DFT results

[DFT-PBEsol] GdRu2B2 (0 0 1) in Fddd, 9.7 Å film: E_vac − EF = 3.6 eV